{"formula": "Cu3Ta4", "sg": "P6/mmm", "xc": "PET-OMAD-S (machine-learned potential)", "B0 [GPa]": 184}